DFT results

crystal & space group & system & functional & remark & result \\
\hline
Cl-covered Si(100)-p(2×1) with all dimers doubly occupied (one Cl per dimer Si) & - & surface Si atom (bonded to 3 Si, and to C of the adsorbate; 1.9 Å below the adsorbate-free surface's top heavy atom) beside reacted AlMe2(OiPr) (split into C4H10AlClO (with Cl from the slab, with no bond to the surface) and CH3 (on Si)), adsorbed at a surface density of 0.85 × 10¹⁴ per cm² & PBEsol ΔSCF on r2SCAN+rVV10 geometries & its lab check passed, but had no case like this; other products may be lower & Si 2p3/2 XPS peak position on a binding-energy scale zeroed at the adsorbate-free surface's vacuum level and calibrated with one measured line 105.16 eV; XPS chemical shift of Si 2p3/2 from the substrate component 0.16 eV \\
Co (cobalt) & P6_3/mmc & free-standing [2-1-10] NW (diameter 0.98 nm), periodic cell of 18 atoms, current parallel to the wire, at 300 K & r2SCAN on rescaled PBEsol geometries & not checked against measurements; a lower magnetic state may have been missed & ballistic conductance 13.5 G₀; specific ballistic conductance Gb/A 1.36 ×10¹⁵ S/m²; ballistic conductance per area normalized to the bulk value 1.28; conductivity normalised by its bulk value at the same constant τ 1.25; ratio of majority-spin to total ballistic conductance 45 % \\
O-covered Ir(111) (0.25 ML, fcc sites, 2×2) & - & C atom (in C2H5; bonded to 3 H and C) of reacted ZnEt2 (split into C2H5Zn (on Ir) and C2H5 (on Ir)), adsorbed at a surface density of 0.98 × 10¹⁴ per cm² & r2SCAN ΔSCF on r2SCAN+rVV10 geometries & not checked against measurements; other products may be lower & C 1s CLS (reference: C bonded to 3 H and C in gas-phase Et2Zn, work function φ of the adsorbate-free surface added) -1.35 eV; initial-state part of the C 1s shift (relative to C bonded to 3 H and C in gaseous ZnEt2, after adding the adsorbate-free surface's work function) 0.78 eV; final-state (screening) part of the C 1s shift (relative to C bonded to 3 H and C in gaseous ZnEt2, after adding the adsorbate-free surface's work function) -2.13 eV \\
borophosphosilicate glass with a 3:2:14 molar ratio of boron to phosphorus to silicon (model composition Si28B6P4O75) & - & reaction Si-O + H2O → Si-OH + H-O of one molecule with one Si-O bond, one representative site, d(Si–O) = 1.64 Å, ∠Si–O–Si = 128°, attacked Si bound to 4 O, leaving O to 2 Si & PBE0-D3(BJ) on r2SCAN+rVV10 geometries & the glass is a bond-switching model & calculated E_LUMO − E_HOMO at Γ for the starting cell without the molecule 7.81 eV; calculated zone-center band gap of the supercell with the intact molecule next to the reaction site 7.75 eV; calculated Γ-point band gap of the product supercell 7.72 eV \\
a free-standing (111) film of 3 cation layers cut from monoclinic (P21/c) ZrO2 & - & with 4 H2O taken up on each face per 49 Å² cell & PBEsol on r2SCAN+rVV10 geometries & not checked against measurements; sensitive to the arrangement of H & absolute vacuum-level difference between the two surfaces 0.00 eV \\
NiCl/NiAl(110) adsorption system (Al/Ni-terminated, 7.5 Al(CH3)/nm² preadsorbed) & - & lateral cell area: 0.94 nm² & r2SCAN+rVV10//rev-vdW-DF2 & the same calculation in rev-vdW-DF2 missed its lab check on clean surfaces; the layer rearranges into a higher form than its reference, and a lower one may exist; an adsorbed state may be short-lived & formation energy, ΔE_form, using solid Ni, HCl gas and H2 gas as references -0.30 eV; adsorption energy penalty vs. the clean surface (positive = weaker binding) 0.09 eV \\
8-cation-layer unsupported (100) slab of anatase TiO2 (space group I41/amd) & - & 2×1 cell, with 2 × (O replaced by 2 F) on each face per 72 Å² cell & LDA on r2SCAN+rVV10 geometries & not checked against measurements & γ_surf (mean of both faces, relative to the crystal and free HF and H2O at 0 K) 0.15 J m-2; formation energy of the F-substituted slab from the clean slab and HF with loss of H2O, per O replaced by 2 F (negative if favourable) -1.703 eV; absolute vacuum-level difference between the two surfaces 0.00 eV \\
indium at the (10-11)[1-210] symmetric tilt grain boundary in hcp ruthenium & - & 1 solute atom per 0.66 nm² & DFT (PBEsol) & only its sign in r2SCAN was checked against measurements & free-surface minus interface segregation energy per solute atom (Rice-Wang, negative = embrittling), with the most stable site on either fracture surface -2.38 eV \\
acetylacetone (enol) adsorbed on α-cristobalite SiO2(101) with 4.9 F per nm² & - & not dissociated, surface concentration 0.61E14 cm-2 & HSE06-D3//r2SCAN+rVV10 & not checked against measurements & E_slab+ads − E_slab − E_ads,free -0.54 eV \\
bond scission of adsorbed CH3C(CH2)OH that gives CH3C(CH)OH* and H* on nickel (111) & - & - & rev-vdW-DF2 & this method missed its lab check & forward activation barrier from the adsorbed reactant 0.51 eV; TS energy vs. gas-phase reactant -0.61 eV \\
gas-phase dissociative ionization e⁻ + BH2(NHMe) → BH(NHMe) + H⁺ + 2 e⁻ & - & - & B2GP-PLYP-D3(BJ)//ωB97X-D3(BJ) & not checked against measurements & thermochemical onset at 0 K 18.03 eV \\
electron-induced cleavage of a free InH2(PH3) molecule into neutral InH2, the PH3⁺ fragment ion and 2 outgoing electrons & - & - & CCSD(T)//ωB97X-D3(BJ) & not checked against measurements & thermochemical onset at 0 K 10.13 eV \\